First-principles data

[HSEsol] monoclinic SiGe in P2_1, monoclinic: theoretical smallest direct gap = 1.356 eV